| Formula | System | Method | Remark | Energy of the transition state relative to the neutral passivated site alone and a hole at the valence edge of In0.5Ga0.5As [eV] |
|---|---|---|---|---|
| a Ga dangling bond (backed by two As and one O) near the interface of Al2O3 on cation-terminated In0.5Ga0.5As(001) | 0.5 Å into the In0.5Ga0.5As from interface 2, the lower cation-terminated (001) face of In0.5Ga0.5As against Al2O3, total charge +1, reaction: Ga-H → bare Ga + H in a nearby bond | r²SCAN | one path at one site in one model; the bonds that change differ from those named; not checked against measurements | 1.26 |